Calculated properties

Calculations on B on Si's site next to Ga on Si's site in α-quartz SiO2 in P3221 (charge -1, C1 symmetry) with HSE06 at r2SCAN's lattice yield a mean B–O distance (defect B to 3 O neighbours) of 1.436 angstrom.